DFT results

## GaN(0001) with OH (θ = 0.75) and H2O (θ = 0.25) coadsorbed on separate surface Ga atoms, etch step *Ga + *OH + HCl(g) → *Ga-Cl + H2O(g) (HCl turning OH into H2O), in-plane supercell area: 1.05 nm2
transition-state theory on ωB97M-V//r²SCAN+rVV10 results
remark: not checked against measurements; a higher saddle may lie on the way; other bonds change too; the polar slab has an unscreened field; the products lie above the transition state; the saddle covers only a later part of the step; the saddle may be that of another motion; the surface is metastable, as it has a lower form
log10 of the reaction rate per free site (s⁻¹) from the gas at 1 Torr and 250 °C: 3.6
log10 of the reaction rate per free site (s⁻¹) from the gas at 1 Torr and 600 °C: 2.5
log10 of the rate constant of crossing the barrier in s⁻¹ from the start of the path, 25 °C: 11.3
log10 of the rate constant of crossing the barrier in s⁻¹ from the start of the path, 250 °C: 11.7
log10 of the rate constant of crossing the barrier in s⁻¹ from the start of the path, 600 °C: 12.0

## free pair of neutral magnesium and osmium atoms, lowest-lying electronic state obtained
scalar-relativistic r²SCAN results
ΔE from the lowest to the next-lowest electronic configuration found at R = 0.6 Å: 0.27 eV
ΔE from the lowest to the next-lowest electronic configuration found at R = 0.7 Å: 0.47 eV
ΔE from the lowest to the next-lowest electronic configuration found at R = 0.8 Å: 0.51 eV
ΔE from the lowest to the next-lowest electronic configuration found at R = 0.9 Å: 0.32 eV
ΔE from the lowest to the next-lowest electronic configuration found at R = 1.2 Å: 0.91 eV
ΔE from the lowest to the next-lowest electronic configuration found at R = 1.3 Å: 0.33 eV

## O-deficient, Y-doped monoclinic HfO2 (P21/c), 6.25% of cation sites holding Y and 1.56% of O sites empty for charge neutrality, 0 GPa, Hf30Y2O63 quasirandom supercell, single configuration
DFT (r2SCAN) results
remark: not checked against measurements
orientationally averaged ε_∞: 4.49

## amorphous In-Ga-Zn oxide (In:Ga:Zn = 2:1:1), O atom (bonded to 1 In and 2 Ga; 2.72 Å from the defect) at an O vacancy holding one H (charge -1; as H on metal; the missing O was bonded to 3 In and 1 Zn; nearest metals Ga at 1.6 Å, In at 1.7 Å, In at 2.4 Å, Zn at 3.0 Å and In at 3.6 Å)
HSE06 on r²SCAN geometries results
remark: such values missed their lab check; a learned potential made the glass; metals trap two of the electrons, and in HSE06 such forms are almost never as stable as charge +1
¹⁷O quadrupolar coupling constant C_Q: 4.95 MHz

## appearance of Br⁺ from gaseous SnBrI under electron impact (co-products: SnI + 2 e⁻)
CCSD(T)//ωB97X-D3(BJ) results
remark: not checked against measurements
minimum energy thermochemically required for the reaction at 0 K: 14.91 eV

## bare W(110) surface, reaction MoO2Cl2 → MoOCl2* + O* at a full inhibitor layer of acetic acid (bound by AcOH → C2H3O2* + ½ H2; 7.4 per nm²), 1.48 nm² periodic slab model
r²SCAN+rVV10 results
remark: not checked against measurements; from a constrained structure, not a true saddle; the inhibitors move aside, over an unknown barrier; the top may be a constrained point on the way into the layer
transition-state energy referenced to the reactants at infinite separation: 1.42 eV
ΔE_TS = E_TS(with inhibitor) − E_TS(without inhibitor), best site on each surface: 6.45 eV

## CoSi in P213, cubic, random vacancies on the Si sublattice, starting from ferromagnetic order, with defects on 24% of silicon positions, or 12.0 out of 100 sites in the crystal
DFT (PBEsol) results
RMS atomic displacement from lattice sites: 0.15 Å
largest principal strain against the perfect crystal at equal volume (in any cell, uncertain by up to 2 points): 0.7 %

## hydroxylated (0001) surface of wurtzite-type ZnO, bearing 5.6 bridging OH groups per square nanometre, reaction O-H* + MoO2Cl2 → O-MoO2Cl* + HCl (first ligand exchange), 1.08 nm² simulation cell
ωB97M-V//r²SCAN+rVV10 results
remark: r2SCAN+rVV10 missed its lab check on barriers; a higher saddle may lie on the way; the polar slab has an unscreened field
apparent barrier referenced to separated reactants: -1.50 eV
reverse activation energy from the adsorbed products: 0.31 eV

## non-crystalline InGaZnO4 formed by cooling at 3 kelvin per picosecond, In atom (bonded to 6 O; 3.90 Å from the defect) at an O vacancy holding one H (charge +1; as H on metal; the missing O was bonded to 1 In, 1 Ga and 1 Zn; nearest metals In at 1.7 Å, Ga at 2.1 Å, Zn at 2.2 Å, Zn at 2.8 Å and Ga at 3.0 Å)
DFT (r2SCAN) results
remark: not checked against measurements; a learned potential made the glass; without the cell's charged background, about 0.2 eV higher per unit of positive charge; with the core hole its sign may differ
initial-state ΔBE(In 1s) vs. the In mean in the defect-free film: 0.04 eV
ΔE_B(In 1s, initial state) with respect to the same site in the defect-free cell: -0.04 eV

## amorphous InGaZnO_x (In/Ga/Zn molar ratio 4/2/3), O atom (bonded to 1 In and 2 Zn at 1.89 to 2.04 Å), quenched, defect-free, sample ID 2
LAK on r²SCAN geometries results
remark: such values missed their lab check; a learned potential made the glass
¹⁷O quadrupolar coupling constant C_Q: 3.62 MHz

## the first transition state in the aqueous cleavage of the Si-N bond of SiF2-NH in the ring SiF2NH(SiH2NH)2 (a cluster model of silicon nitride) by acid hydrolysis with H3O⁺, 3 further explicit waters, etchant at 1 mol/L, associative path; at this point: Si-O forms
B3LYP-D4/C-PCM results
distance between the central Si and the leaving N: 1.714 Å
imaginary frequency magnitude: 99 cm⁻¹
forming Si–O bond distance: 2.310 Å
angle of the bond being formed to the leaving-group bond: 84 °

## reaction chd* → cyclo[CH2CHCHCHCHCH]* + H* on Ru/Si-terminated CsCl-type RuSi(110), chd: 1,3-cyclohexadiene
RPBE//rev-vdW-DF2 results
remark: not checked against measurements
reaction energy with each species adsorbed separately: 0.33 eV